Relaxed structures from a DFT study of interstitial O near the interface of amorphous SiO2 on monolayer MoS2

They can include metastable forms and reference structures, such as a clean host or a free molecule. Learned potentials proposed many of the starting structures, and made any amorphous part.

A periodic cell (H8Mo16O87S32Si41), relaxed in r2SCAN+rVV10:
184
Lattice="12.6898 0 0 0 10.9897 0 0 0 22.2049" pbc="T T T"
S 2.102 2.741 1.503
S 5.282 2.735 1.501
S 8.454 2.729 1.504
S 11.624 2.732 1.503
S 0.522 5.481 1.513
S 3.692 5.478 1.512
S 6.872 5.479 1.509
S 10.048 5.472 1.519
S 2.117 8.218 1.546
S 5.281 8.223 1.514
S 8.454 8.234 1.517
S 11.622 8.22 1.511
S 0.516 10.975 1.507
S 3.687 10.975 1.5
S 6.863 10.973 1.506
S 10.036 10.968 1.504
Mo 0.522 1.817 3.062
Mo 3.692 1.822 3.051
Mo 6.866 1.816 3.06
Mo 10.038 1.812 3.061
Mo 2.108 4.564 3.072
Mo 5.28 4.561 3.063
Mo 8.457 4.556 3.066
Mo 11.627 4.561 3.067
Mo 0.516 7.307 3.075
Mo 3.701 7.301 3.077
Mo 6.875 7.31 3.067
Mo 10.036 7.308 3.069
Mo 2.104 10.068 3.068
Mo 5.274 10.065 3.062
Mo 8.447 10.057 3.067
Mo 11.623 10.056 3.065
S 3.684 0.004 4.607
S 2.11 2.728 4.62
S 5.278 2.729 4.617
S 8.454 2.724 4.623
S 11.624 2.731 4.606
S 0.517 5.476 4.634
S 3.698 5.47 4.63
S 6.87 5.473 4.62
S 10.035 5.472 4.62
S 2.109 8.231 4.629
S 5.287 8.225 4.614
S 8.452 8.226 4.63
S 11.62 8.227 4.627
S 0.516 10.98 4.626
S 6.859 10.979 4.621
S 10.031 10.968 4.611
H 4.72 9.126 6.729
H 11.524 6.599 6.967
O 10.645 1.391 7.224
O 4.682 9.935 7.253
H 10.667 0.463 7.484
O 0.316 2.719 7.684
O 10.714 3.972 7.678
O 10.857 6.635 7.662
H 10.313 8.344 7.708
O 9.838 9.19 7.806
O 7.29 9.787 7.886
Si 11.408 2.56 8.025
O 2.852 2.295 8.176
Si 5.796 10.143 8.394
Si 10.722 5.301 8.602
Si 8.511 9.127 8.724
O 5.715 0.707 8.843
Si 1.364 2.391 8.89
O 8.123 7.636 9.196
O 9.294 5.344 9.341
O 0.847 0.962 9.519
O 3.358 1.861 9.505
O 11.34 2.306 9.648
O 5.743 3.18 9.624
O 11.98 5.26 9.617
O 6.578 5.582 9.619
O 5.531 9.183 9.664
Si 4.986 1.781 9.768
Si 8.041 6.206 9.9
O 1.246 3.533 10.054
O 8.714 9.98 10.08
O 4.057 5.066 10.322
Si 12.167 1.11 10.384
Si 5.588 4.583 10.413
O 1.69 6.096 10.371
O 11.215 10.791 10.392
Si 0.575 4.927 10.534
O 3.791 7.61 10.78
Si 4.661 8.927 10.983
Si 9.718 10.777 11.028
Si 3.148 6.176 11.058
O 9.168 1.314 11.155
O 4.879 1.424 11.337
O 3.635 10.148 11.252
O 8.146 6.137 11.517
O 12.605 1.473 11.902
O 5.893 4.463 12.008
O 10.621 6.108 11.983
O 0.194 4.978 12.133
Si 3.92 0.444 12.2
O 9.314 3.734 12.191
O 5.695 8.817 12.234
Si 8.744 2.233 12.418
Si 9.248 5.354 12.393
O 7.132 2.282 12.517
O 0.909 10.07 12.462
O 9.764 10.129 12.52
O 2.525 1.161 12.569
O 3.077 5.924 12.667
O -0.001 7.601 12.73
Si 0.998 0.673 12.801
Si 11.989 6.147 12.842
Si 6.166 3.388 13.18
Si 0.826 8.787 13.443
Si 5.927 9.778 13.526
O 7.375 10.471 13.534
O 4.762 10.913 13.487
O 9.228 1.389 13.74
O 2.331 8.229 13.734
O 4.805 2.785 13.833
Si 8.947 10.764 13.783
O 9.003 5.596 13.959
Si 2.838 6.718 14.056
O 0.606 0.901 14.347
O 6.964 4.026 14.446
O 11.557 5.957 14.399
O 0.155 9.327 14.833
O 4.229 6.765 14.903
O 5.817 8.886 14.853
O 1.672 6.018 14.962
Si 10.075 6.039 15.074
O 9.443 10.103 15.152
Si 4.205 2.887 15.341
O 2.975 3.901 15.339
O 9.523 7.488 15.52
Si 0.39 10.787 15.515
O 3.694 1.44 15.826
Si 4.97 7.894 15.795
Si 6.903 3.73 16.036
Si 1.907 4.855 16.07
Si 9.361 8.918 16.24
O 10.099 5.013 16.321
O 11.866 0.305 16.415
O 7.753 2.397 16.441
O 5.337 3.456 16.368
O 1.726 10.742 16.419
O 0.632 3.941 16.519
O 3.851 8.755 16.593
O 7.544 4.947 16.902
O 6.019 7.322 16.908
Si 2.768 0.839 17.003
O 7.954 9.092 17.051
O 10.625 8.993 17.222
O 2.495 5.513 17.439
O 9.716 1.077 17.612
Si 9.05 4.92 17.552
Si 11.292 0.839 17.824
O 1.983 2.03 17.758
Si 8.519 2.118 17.858
Si 0.717 3.046 17.895
Si 6.784 8.357 17.924
O 3.712 0.037 18.038
Si 3.979 9.429 18.066
O 12.062 2.216 18.204
O 9.171 3.525 18.358
O 9.389 6.154 18.511
O 5.561 9.287 18.503
O 0.094 8.456 18.625
Si 11.294 9.099 18.684
H 6.929 0.857 18.842
O 7.492 1.619 19.001
Si 2.177 5.267 19.03
O 2.848 8.743 18.99
O 11.469 10.695 18.979
O 1.065 4.07 19.102
O 7.547 7.782 19.227
H 4.049 4.15 19.547
Si 1.415 8.192 19.547
Si 9.038 7.255 19.641
O 1.582 6.592 19.713
O 10.239 8.357 19.683
O 3.53 4.903 19.838
O 1.042 8.931 20.93
O 8.965 6.624 21.12
H 8.164 6.16 21.378
H 1.623 8.812 21.692

A periodic cell (H8Mo16O87S32Si41), relaxed in r2SCAN+rVV10:
184
Lattice="12.6898 0 0 0 10.9897 0 0 0 22.2049" pbc="T T T"
S 0.615 -0.001 1.485
S 3.786 -0.001 1.477
S 5.381 2.749 1.479
S 8.552 2.742 1.481
S 11.723 2.745 1.481
S 2.2 2.754 1.48
S 0.621 5.495 1.49
S 3.791 5.492 1.49
S 6.969 5.492 1.488
S 10.148 5.486 1.495
S 2.216 8.232 1.522
S 5.38 8.238 1.492
S 8.553 8.249 1.495
S 11.72 8.233 1.489
S 6.961 10.987 1.484
S 10.134 10.981 1.482
Mo 0.619 1.831 3.04
Mo 3.79 1.836 3.029
Mo 6.965 1.83 3.038
Mo 10.136 1.825 3.038
Mo 2.207 4.578 3.048
Mo 5.378 4.575 3.041
Mo 8.556 4.569 3.042
Mo 11.727 4.574 3.044
Mo 6.974 7.324 3.044
Mo 10.135 7.322 3.045
Mo 2.203 10.082 3.046
Mo 5.373 10.079 3.04
Mo 8.546 10.071 3.045
Mo 11.722 10.069 3.042
Mo 0.615 7.32 3.052
Mo 3.8 7.316 3.054
S 0.614 0.004 4.603
S 3.783 0.019 4.584
S 6.957 0.003 4.6
S 2.207 2.742 4.598
S 5.376 2.743 4.595
S 8.553 2.738 4.6
S 11.721 2.744 4.586
S 0.616 5.489 4.611
S 3.796 5.484 4.607
S 6.969 5.487 4.598
S 10.135 5.486 4.596
S 2.208 8.245 4.606
S 5.386 8.24 4.592
S 8.551 8.24 4.608
S 11.719 8.239 4.605
S 10.131 10.981 4.587
H 4.727 9.107 6.718
H 11.425 6.582 6.928
O 10.607 1.404 7.217
O 4.663 9.91 7.247
H 10.632 0.473 7.468
O 0.283 2.719 7.69
O 10.684 3.978 7.681
O 10.811 6.637 7.669
H 10.287 8.348 7.729
O 9.811 9.193 7.831
O 7.264 9.79 7.905
Si 11.375 2.563 8.028
O 2.817 2.294 8.185
Si 5.763 10.134 8.4
Si 10.686 5.304 8.609
Si 8.481 9.124 8.743
O 5.665 0.699 8.845
Si 1.329 2.39 8.897
O 8.088 7.629 9.202
O 9.261 5.338 9.354
O 0.811 0.961 9.524
O 3.319 1.863 9.517
O 11.303 2.303 9.65
O 5.708 3.172 9.632
O 11.946 5.266 9.622
O 6.544 5.574 9.626
O 5.494 9.178 9.671
Si 4.947 1.774 9.777
Si 8.006 6.201 9.909
O 1.208 3.532 10.06
O 8.681 9.967 10.107
O 4.023 5.059 10.331
Si 12.131 1.108 10.39
Si 5.554 4.575 10.421
O 1.658 6.094 10.379
O 11.181 10.789 10.403
Si 0.54 4.928 10.54
O 3.761 7.602 10.793
Si 4.629 8.921 10.993
Si 9.687 10.771 11.046
Si 3.116 6.169 11.068
O 9.135 1.308 11.169
O 4.843 1.416 11.346
O 3.6 10.14 11.264
O 8.107 6.134 11.525
O 12.572 1.471 11.908
O 5.86 4.455 12.016
O 10.582 6.103 11.989
O 0.157 4.977 12.137
Si 3.885 0.437 12.211
O 9.274 3.731 12.201
O 5.666 8.814 12.242
Si 8.708 2.228 12.431
Si 9.209 5.351 12.401
O 7.095 2.273 12.527
O 0.872 10.067 12.47
O 9.739 10.128 12.539
O 2.49 1.153 12.582
O 3.04 5.916 12.677
O 12.649 7.599 12.736
Si 0.961 0.67 12.809
Si 11.952 6.145 12.847
Si 6.131 3.38 13.188
Si 0.788 8.782 13.449
Si 5.895 9.773 13.536
O 7.344 10.466 13.546
O 4.73 10.908 13.497
O 2.292 8.222 13.741
O 9.192 1.388 13.755
O 4.769 2.781 13.841
Si 8.915 10.762 13.799
O 8.965 5.594 13.967
Si 2.801 6.712 14.065
O 0.564 0.897 14.354
O 11.521 5.953 14.405
O 6.93 4.018 14.453
O 0.117 9.322 14.84
O 4.193 6.761 14.91
O 5.784 8.88 14.862
O 1.636 6.011 14.972
Si 10.04 6.036 15.08
O 9.407 10.103 15.171
Si 4.17 2.881 15.35
O 2.938 3.894 15.348
O 9.491 7.486 15.527
Si 0.352 10.783 15.522
O 3.661 1.434 15.836
Si 4.934 7.888 15.803
Si 6.868 3.724 16.044
Si 1.871 4.848 16.08
O 10.064 5.008 16.326
Si 9.325 8.912 16.254
O 11.831 0.297 16.428
O 5.302 3.453 16.375
O 1.692 10.737 16.423
O 7.717 2.392 16.453
O 0.595 3.935 16.53
O 3.816 8.75 16.6
O 7.509 4.943 16.908
O 5.981 7.314 16.917
Si 2.733 0.832 17.011
O 7.918 9.082 17.064
O 10.589 8.984 17.237
O 2.46 5.505 17.448
O 9.68 1.073 17.623
Si 9.016 4.917 17.557
Si 11.256 0.832 17.836
O 1.947 2.023 17.766
Si 8.485 2.116 17.869
Si 0.681 3.039 17.905
Si 6.747 8.347 17.935
O 3.675 0.03 18.047
Si 3.943 9.422 18.074
O 12.028 2.208 18.216
O 9.138 3.524 18.366
O 9.354 6.155 18.511
O 5.523 9.278 18.513
O 0.053 8.448 18.648
Si 11.254 9.092 18.7
H 6.896 0.858 18.858
O 7.458 1.621 19.015
Si 2.142 5.259 19.039
O 2.811 8.734 18.996
O 11.43 10.689 18.993
O 1.031 4.061 19.112
O 7.506 7.771 19.24
H 4.015 4.142 19.556
Si 1.381 8.184 19.56
O 1.547 6.583 19.723
Si 8.999 7.245 19.651
O 10.197 8.351 19.699
O 3.496 4.896 19.847
O 1.02 8.923 20.947
O 8.929 6.599 21.122
H 8.126 6.139 21.385
H 1.632 8.831 21.688

A periodic cell (H8Mo16O87S32Si41), relaxed in r2SCAN+rVV10:
184
Lattice="12.6898 0 0 0 10.9897 0 0 0 22.2049" pbc="T T T"
S 2.554 2.69 1.516
S 5.729 2.687 1.517
S 8.902 2.683 1.515
S 12.075 2.686 1.512
S 0.972 5.437 1.512
S 4.142 5.428 1.514
S 7.312 5.424 1.521
S 10.489 5.435 1.518
S 2.56 8.182 1.534
S 5.734 8.182 1.51
S 8.907 8.2 1.523
S 12.063 8.178 1.521
S 0.968 10.935 1.52
S 4.138 10.934 1.513
S 7.314 10.934 1.514
S 10.486 10.926 1.512
Mo 0.971 1.774 3.075
Mo 4.142 1.775 3.071
Mo 7.315 1.772 3.075
Mo 10.488 1.769 3.072
Mo 2.556 4.52 3.074
Mo 5.725 4.516 3.076
Mo 8.902 4.511 3.073
Mo 12.08 4.519 3.067
Mo 0.964 7.264 3.075
Mo 4.145 7.258 3.067
Mo 7.328 7.264 3.064
Mo 10.484 7.272 3.074
Mo 2.557 10.022 3.078
Mo 5.727 10.021 3.066
Mo 8.897 10.015 3.076
Mo 12.073 10.011 3.071
S 2.556 2.688 4.633
S 5.727 2.686 4.635
S 8.904 2.681 4.633
S 12.074 2.692 4.618
S 0.969 5.434 4.632
S 4.141 5.433 4.632
S 7.318 5.432 4.627
S 10.49 5.433 4.615
S 2.557 8.181 4.627
S 5.739 8.174 4.598
S 8.898 8.183 4.635
S 12.071 8.184 4.635
S 0.967 10.933 4.635
S 4.142 10.94 4.628
S 7.309 10.932 4.633
S 10.483 10.921 4.616
H 4.919 8.723 6.565
H 10.731 6.261 6.766
O 10.952 1.318 7.186
O 4.65 9.203 7.359
H 10.829 0.426 7.53
O 10.764 3.901 7.705
O 10.743 6.495 7.707
H 10.4 8.193 7.795
O 0.445 2.772 7.928
O 9.93 9.039 7.926
O 7.293 9.271 7.85
Si 11.517 2.528 8.081
O 6.039 0.462 8.164
O 4.639 0.896 8.271
Si 5.828 9.807 8.272
Si 10.627 5.189 8.683
Si 8.572 8.939 8.786
O 2.91 2.465 8.908
Si 1.356 2.47 9.242
Si 4.377 2.04 9.423
O 5.433 3.25 9.378
O 9.181 5.096 9.404
O 8.312 7.511 9.48
O 6.502 5.577 9.579
O 11.266 2.264 9.678
O 0.834 1.015 9.809
O 11.821 5.255 9.768
O 5.504 9.431 9.804
Si 7.996 6.037 9.992
O 8.632 10.026 9.976
O 3.91 5.184 10.209
Si 5.41 4.601 10.271
O 1.084 3.579 10.4
O 1.515 6.172 10.416
Si 12.05 1.113 10.513
O 11.134 10.773 10.453
O 3.634 7.713 10.573
Si 0.419 5.014 10.71
O 4.377 1.583 10.975
Si 3.024 6.291 10.976
Si 4.465 9.017 10.953
Si 9.603 10.754 11.012
O 9.063 1.29 11.165
O 3.382 10.195 11.201
O 7.983 5.893 11.605
O 5.678 4.38 11.856
Si 3.681 0.567 12.025
O 12.343 1.528 12.053
O 10.445 6.087 12.115
O 9.246 3.636 12.338
O 0.078 5.126 12.306
O 5.349 8.792 12.304
O 6.965 2.247 12.442
Si 8.585 2.164 12.438
Si 9.124 5.245 12.528
O 9.585 10.059 12.483
O 0.705 10.163 12.519
O 2.315 1.243 12.558
O 3.047 6.08 12.595
O 12.43 7.725 12.792
Si 0.81 0.756 12.885
Si 11.803 6.25 12.976
Si 5.981 3.367 13.064
O 4.691 0.149 13.228
Si 0.636 8.869 13.478
Si 5.671 9.867 13.48
O 7.199 10.354 13.49
O 4.613 2.796 13.729
O 2.148 8.304 13.697
O 9.006 1.293 13.754
Si 8.76 10.668 13.752
Si 2.708 6.809 13.997
O 8.876 5.523 14.085
O 6.768 4.048 14.317
O 0.504 0.969 14.448
O 11.394 6.083 14.542
O 1.533 6.057 14.852
O 4.057 6.89 14.905
O 5.407 9.175 14.905
O 0.015 9.382 14.898
O 9.284 10.027 15.119
Si 4.019 2.905 15.238
O 2.781 3.911 15.221
Si 9.908 6.044 15.202
Si 0.239 10.835 15.586
O 9.262 7.451 15.658
O 3.51 1.467 15.763
Si 4.729 8.038 15.824
Si 6.717 3.781 15.917
Si 1.742 4.887 15.962
O 5.151 3.502 16.249
O 7.563 2.45 16.339
Si 9.187 8.929 16.289
O 11.679 0.333 16.441
O 0.452 3.997 16.43
O 9.958 5.008 16.441
O 1.554 10.79 16.518
O 3.592 8.767 16.72
O 7.354 4.997 16.791
O 5.859 7.477 16.863
Si 2.614 0.922 16.995
O 7.802 9.205 17.112
O 10.48 9.017 17.235
O 2.351 5.537 17.324
O 9.522 1.173 17.552
Si 8.799 4.937 17.576
O 1.829 2.14 17.709
Si 11.084 0.918 17.818
Si 8.258 2.133 17.783
Si 0.535 3.129 17.825
Si 6.604 8.462 17.94
O 3.59 0.16 18.029
Si 3.793 9.543 18.132
O 11.892 2.286 18.164
O 8.816 3.541 18.389
O 5.384 9.391 18.528
H 6.633 0.792 18.61
O 9.105 6.163 18.554
Si 11.085 9.179 18.723
O 7.2 1.532 18.844
O 12.597 8.596 18.752
Si 2.024 5.333 18.918
O 0.871 4.176 19.013
O 11.2 10.787 18.998
O 2.662 8.957 19.122
O 7.33 7.848 19.247
H 3.865 4.173 19.447
O 1.471 6.681 19.58
Si 1.258 8.279 19.608
O 3.366 4.942 19.732
Si 8.813 7.3 19.664
O 10.015 8.404 19.684
O 8.778 6.684 21.15
O 0.92 8.834 21.085
H 8.051 6.109 21.404
H 1.622 8.783 21.745

A periodic cell (H8Mo16O87S32Si41), relaxed in r2SCAN+rVV10:
184
Lattice="12.6898 0 0 0 10.9897 0 0 0 22.2049" pbc="T T T"
S 0.852 0.139 1.549
S 4.016 0.142 1.55
S 7.186 0.141 1.536
S 10.371 0.136 1.534
S 2.438 2.893 1.548
S 5.606 2.885 1.545
S 8.783 2.882 1.538
S 11.958 2.889 1.538
S 0.856 5.641 1.549
S 7.19 5.62 1.543
S 10.374 5.632 1.542
S 5.604 8.382 1.539
S 8.786 8.387 1.529
S 4.019 5.631 1.551
S 2.445 8.384 1.581
S 11.949 8.379 1.55
Mo 0.853 1.973 3.1
Mo 4.024 1.973 3.104
Mo 7.197 1.97 3.098
Mo 10.37 1.969 3.094
Mo 2.438 4.72 3.112
Mo 5.607 4.713 3.104
Mo 8.787 4.713 3.096
Mo 11.955 4.723 3.096
Mo 0.844 7.467 3.112
Mo 4.032 7.459 3.11
Mo 7.201 7.464 3.079
Mo 10.363 7.465 3.096
Mo 2.437 10.224 3.117
Mo 5.607 10.215 3.101
Mo 8.774 10.209 3.085
Mo 11.953 10.212 3.101
S 10.35 0.128 4.635
S 11.956 2.898 4.636
S 7.201 5.636 4.648
S 5.63 8.373 4.642
S 8.771 8.379 4.64
S 0.843 0.146 4.666
S 4.027 0.147 4.665
S 7.196 0.138 4.653
S 2.436 2.884 4.664
S 5.613 2.884 4.661
S 8.787 2.882 4.655
S 0.843 5.635 4.668
S 4.028 5.63 4.668
S 10.363 5.634 4.654
S 2.439 8.383 4.668
S 11.942 8.384 4.663
O 11.298 1.421 7.124
H 4.632 8.415 7.14
H 12.35 6.602 7.185
H 10.597 0.817 7.382
O 4.506 9.322 7.43
O 11.02 4.037 7.728
O 9.544 8.8 7.703
O 11.621 6.671 7.809
H 10.255 8.148 7.792
O 0.669 2.833 8.024
O 7.126 9.713 7.979
Si 11.734 2.631 8.097
Si 5.589 9.945 8.455
O 5.193 0.51 8.608
Si 11.134 5.37 8.654
Si 8.308 8.891 8.735
O 3.1 2.096 8.869
O 9.722 5.806 9.242
O 7.731 7.444 9.212
Si 1.572 2.325 9.282
O 5.573 2.955 9.306
O 7.341 4.788 9.397
Si 4.563 1.719 9.457
O 11.369 2.224 9.643
O 4.972 5.563 9.58
O 0.905 0.897 9.757
Si 8.253 6.051 9.818
O 12.089 4.976 9.88
O 5.534 9.249 9.911
Si 5.944 4.32 10.048
O 8.739 9.691 10.074
O 3.731 5.01 10.158
Si 12.113 1.014 10.434
O 11.171 10.691 10.354
O 1.408 3.397 10.514
O 1.541 6.072 10.686
O 3.668 7.589 10.709
Si 0.615 4.762 10.892
Si 9.673 10.601 10.99
O 9.071 1.13 11.081
O 4.451 1.448 11.05
Si 3.075 6.183 11.128
Si 4.52 8.878 11.089
O 3.448 10.069 11.305
O 8.21 6.011 11.443
O 5.863 4.247 11.675
O 12.402 1.379 11.99
Si 3.751 0.452 12.111
O 10.63 5.878 12.093
O 9.17 3.571 12.163
Si 8.606 2.057 12.333
O 6.982 2.071 12.377
Si 9.205 5.187 12.415
O 5.408 8.666 12.432
O 0.198 4.836 12.474
O 0.744 10 12.505
O 9.72 9.999 12.503
O 2.357 1.097 12.606
O 3.223 5.924 12.726
O 12.592 7.506 12.824
Si 0.837 0.6 12.856
Si 6.031 3.253 12.941
Si 11.933 6.044 13.031
O 4.769 0.047 13.315
Si 0.733 8.714 13.484
O 7.299 10.267 13.48
O 4.624 2.751 13.591
Si 5.771 9.779 13.561
O 9.078 1.25 13.675
O 2.273 8.208 13.699
Si 8.856 10.619 13.742
O 8.924 5.454 13.973
Si 2.833 6.73 14.081
O 6.813 3.932 14.2
O 0.478 0.828 14.406
O 11.429 5.974 14.572
O 1.623 6.026 14.927
O 0.099 9.234 14.898
O 4.177 6.824 14.986
O 5.555 9.108 15.006
Si 4.035 2.823 15.111
O 2.785 3.816 15.118
Si 9.906 5.982 15.14
O 9.353 10.011 15.134
O 9.265 7.41 15.55
Si 0.282 10.705 15.566
O 3.531 1.387 15.656
Si 6.74 3.682 15.805
Si 4.839 7.973 15.906
Si 1.815 4.783 15.959
O 5.173 3.403 16.118
O 7.597 2.367 16.254
Si 9.241 8.859 16.258
O 11.733 0.202 16.437
O 0.495 3.941 16.423
O 9.914 4.969 16.396
O 1.618 10.708 16.47
O 7.326 4.918 16.685
O 3.671 8.701 16.759
Si 2.667 0.86 16.919
O 5.942 7.42 16.974
O 7.884 9.147 17.123
O 10.548 8.873 17.193
O 2.506 5.334 17.324
O 9.581 1.146 17.492
Si 8.744 4.889 17.516
O 1.886 2.075 17.64
Si 8.283 2.066 17.708
Si 11.126 0.833 17.787
Si 0.589 3.05 17.804
O 3.658 0.136 17.967
Si 6.687 8.457 18
O 11.957 2.187 18.138
Si 3.864 9.527 18.145
O 8.781 3.492 18.327
H 6.661 0.695 18.507
O 9.002 6.124 18.496
O 5.461 9.409 18.54
O 12.688 8.559 18.692
Si 11.153 9.082 18.678
O 7.231 1.429 18.752
Si 2.109 5.223 18.91
O 0.932 4.086 19.004
O 11.196 10.693 18.96
O 2.73 8.964 19.148
O 7.404 7.904 19.336
O 1.575 6.628 19.457
H 3.843 4.009 19.641
Si 1.332 8.218 19.567
O 10.123 8.273 19.649
Si 8.862 7.24 19.662
O 3.399 4.844 19.806
O 8.865 6.593 21.134
O 0.937 8.685 21.057
H 8.095 6.103 21.438
H 1.611 8.639 21.747

A periodic cell (H8Mo16O87S32Si41, charge -1, net moment 1 μB), relaxed in r2SCAN+rVV10:
184
Lattice="12.6898 0 0 0 10.9897 0 0 0 22.2049" pbc="T T T"
S 0.63 0.128 1.52
S 3.796 0.134 1.522
S 6.965 0.123 1.516
S 10.142 0.117 1.512
S 2.211 2.88 1.522
S 5.383 2.876 1.522
S 8.552 2.868 1.511
S 11.735 2.878 1.516
S 0.639 5.633 1.463
S 3.795 5.613 1.525
S 6.965 5.614 1.51
S 10.153 5.614 1.536
S 5.383 8.367 1.519
S 8.558 8.373 1.513
S 11.717 8.365 1.514
S 2.229 8.373 1.554
Mo 0.63 1.958 3.072
Mo 3.804 1.962 3.079
Mo 6.97 1.954 3.072
Mo 10.13 1.95 3.063
Mo 2.178 4.723 3.083
Mo 5.397 4.704 3.081
Mo 8.537 4.692 3.071
Mo 11.782 4.736 3.073
Mo 0.616 7.429 3.069
Mo 3.804 7.443 3.08
Mo 6.978 7.443 3.063
Mo 10.139 7.457 3.075
Mo 2.217 10.218 3.088
Mo 5.381 10.204 3.076
Mo 8.55 10.195 3.073
Mo 11.734 10.198 3.07
S 0.621 0.134 4.637
S 3.802 0.138 4.64
S 6.967 0.126 4.634
S 10.14 0.117 4.611
S 2.21 2.873 4.64
S 5.389 2.872 4.636
S 8.557 2.866 4.628
S 11.731 2.879 4.616
S 0.612 5.648 4.625
S 3.798 5.615 4.641
S 6.976 5.622 4.638
S 10.137 5.613 4.622
S 2.211 8.367 4.635
S 5.396 8.356 4.61
S 8.55 8.361 4.626
S 11.725 8.37 4.634
O 0.573 5.73 6.121
H 10.993 1.06 6.497
H 4.852 8.8 6.794
H 11.92 6.477 7.105
O 11.115 1.214 7.439
O 4.602 9.484 7.426
H 10.254 8.126 7.626
O 9.67 8.909 7.61
O 10.993 3.908 7.728
O 11.169 6.576 7.729
O 0.678 2.679 7.934
O 7.226 9.783 7.956
Si 11.736 2.528 8.111
Si 5.707 10.048 8.452
Si 10.916 5.252 8.633
O 5.361 0.622 8.676
Si 8.468 9.004 8.665
O 3.174 2.115 8.849
Si 1.62 2.308 9.21
O 7.992 7.545 9.188
O 9.427 5.348 9.262
Si 4.629 1.786 9.498
O 5.589 3.074 9.461
O 6.704 5.339 9.515
O 11.505 2.264 9.717
O 1.024 0.898 9.815
O 12.069 5.123 9.767
Si 8.1 6.088 9.828
O 5.615 9.317 9.894
O 8.863 9.816 10.005
Si 5.615 4.447 10.301
O 4.127 5.061 10.276
O 1.412 3.459 10.355
Si 12.236 1.049 10.496
O 1.732 6.049 10.454
O 11.302 10.724 10.453
Si 0.662 4.855 10.694
O 3.821 7.582 10.695
Si 3.224 6.146 11.047
Si 9.774 10.662 10.991
O 9.172 1.187 11.105
O 4.466 1.477 11.083
Si 4.62 8.902 11.072
O 3.522 10.065 11.333
O 8.182 6.025 11.451
O 5.942 4.302 11.892
O 12.524 1.438 12.049
O 10.636 5.93 12.015
Si 3.817 0.45 12.139
O 9.219 3.608 12.187
O 0.271 4.955 12.287
O 7.058 2.075 12.421
Si 8.683 2.086 12.358
Si 9.225 5.23 12.382
O 5.533 8.695 12.403
O 0.826 10.033 12.541
O 9.751 10.017 12.492
O 2.451 1.099 12.695
O 3.204 5.913 12.665
O 12.604 7.567 12.766
Si 0.924 0.625 12.918
Si 11.969 6.086 12.911
Si 6.144 3.235 13.081
O 4.854 0.051 13.326
Si 0.774 8.723 13.482
Si 5.849 9.781 13.569
O 7.371 10.284 13.563
O 9.161 1.27 13.699
O 4.742 2.728 13.727
O 2.291 8.17 13.714
Si 8.936 10.638 13.758
O 8.964 5.523 13.941
Si 2.858 6.683 14.044
O 6.973 3.836 14.349
O 0.545 0.828 14.467
O 11.504 5.943 14.463
O 1.689 5.955 14.929
O 4.225 6.778 14.924
O 0.14 9.225 14.905
O 5.575 9.078 14.987
Si 10.001 5.981 15.087
O 9.475 10.019 15.134
Si 4.153 2.795 15.243
O 2.904 3.786 15.252
O 9.418 7.415 15.552
Si 0.372 10.676 15.601
O 3.663 1.346 15.759
Si 4.889 7.911 15.864
Si 6.861 3.618 15.953
Si 1.897 4.77 16.023
O 5.287 3.379 16.25
O 10.029 4.936 16.318
Si 9.324 8.865 16.253
O 7.682 2.29 16.427
O 11.862 0.172 16.522
O 0.599 3.898 16.5
O 1.736 10.637 16.459
O 7.475 4.859 16.803
O 3.73 8.605 16.758
O 6.021 7.346 16.895
Si 2.764 0.78 16.979
O 7.92 9.118 17.049
O 10.578 8.907 17.25
O 2.539 5.394 17.383
Si 8.95 4.853 17.525
O 9.699 1.059 17.596
O 1.955 1.976 17.696
Si 8.452 2.04 17.846
Si 11.254 0.785 17.878
Si 0.7 2.994 17.874
Si 6.766 8.371 17.937
O 3.727 0.018 18.024
O 12.054 2.157 18.223
Si 3.934 9.404 18.157
O 9.059 3.467 18.347
O 9.276 6.098 18.471
O 5.529 9.267 18.54
O 0.074 8.47 18.632
Si 11.244 9.042 18.713
H 6.746 0.872 18.757
O 7.459 1.473 18.982
Si 2.189 5.21 18.97
O 11.354 10.641 19.045
O 1.062 4.025 19.07
O 7.534 7.799 19.232
O 2.803 8.823 19.154
O 1.568 6.556 19.593
Si 8.981 7.177 19.644
Si 1.367 8.16 19.581
O 3.569 4.808 19.703
O 10.231 8.235 19.703
H 3.629 4.868 20.66
O 0.907 8.748 21.003
O 8.751 6.486 21.069
H 9.487 6.235 21.641
H 1.499 8.679 21.768
